Calculated properties

ZrTi2 [P6/mmm] was studied in r2SCAN meta-GGA, where its cell volume per atom equals 19.6 Å³ per atom.